r²SCAN run on LiLuMn3O8 (space group P3m1) finished: largest spin moment on one atom = 2.900 μB
r²SCAN run on TiHf2VO8 (space group Pmmm), lattice fixed to that of TiHf2NbO8 finished: largest spin moment on one atom = 1.033 μB
PBE+U run on Ni6WO12 (space group R-3) finished: largest spin moment on one atom = 1.510 μB
r²SCAN run on CsTl2VF6 (space group R-3) finished: largest spin moment on one atom = 1.850 μB
PBE+U run on AgFeMo2O8 (space group P2/c) finished: largest spin moment on one atom = 4.300 μB
PBEsol+U run on rutile FeF2 (space group P42/mnm) finished: largest spin moment on one atom = 3.798 μB; vs lab value: ordered moment = 4 μB (for Fe, 23 K)
LDA run on CdMnSeTe (space group R3m) (remark: not the ground state) finished: largest spin moment on one atom = 4.146 μB
GGA-PBEsol run on AgInFe2Te4 (space group I-42m), under biaxial strain of -0.75% in the (001) plane (remark: doubtful: the cell may not be fully relaxed) finished: largest spin moment on one atom = 2.798 μB, energy relative to the unstrained cell = 0.500 meV/atom